LiBaBiI3Cl3 in No. 1 was studied in DFT-HSE06 (remark: doubtful: it includes the strain energy of another functional's geometry), where its formation energy referenced to the P312 phases of LiBaBiCl6 and LiBaBiI6 equals 0.918 meV/atom.